Simulation summary

1. gas-phase DEA reaction TiH2Cl2 + e⁻ → TiHCl2⁻ + H: PBE0-D3(BJ)//ωB97X-D3(BJ) (remark: not checked against measurements) 0 K thermochemical threshold energy 0.28 eV